Relaxed structures from a DFT study of a free-standing 0.75 nm thick (101) film of W2N (I41/amd); 12 atomic layers, both faces W-terminated and cut 0.94 Å above the next N/W layer

They can include metastable forms, forms that only their symmetry keeps from distorting, and reference structures, such as a clean host or a free molecule. Many lattices were held, and may come from another functional.

A film (4 N and 8 W atoms), relaxed in PBEsol:
12
Lattice="4.2964 0 0 2.1482 4.4786 0 0 0 21.7" pbc="T T F"
W 4.296 0.304 7.775
N 4.296 2.199 8.443
W 2.148 1.847 8.495
N 2.148 3.751 9.453
W 4.296 3.916 9.511
W 4.296 1.151 10.412
W 2.148 2.634 11.288
N 4.296 0.034 12.247
W 4.296 4.347 12.189
W 4.296 1.938 13.205
N 2.148 1.586 13.257
W 2.148 3.481 13.925

A film (4 N and 8 W atoms, spin-polarized), relaxed in r2SCAN:
12
Lattice="4.2964 0 0 2.1482 4.4786 0 0 0 21.7" pbc="T T F"
W 4.296 0.294 7.743
N 4.296 2.205 8.439
W 2.148 1.83 8.467
N 2.148 3.752 9.44
W 4.296 3.934 9.519
W 4.296 1.164 10.417
W 2.148 2.621 11.283
W 4.296 4.329 12.181
N 4.296 0.033 12.26
W 4.296 1.955 13.233
N 2.148 1.58 13.261
W 2.148 3.491 13.957
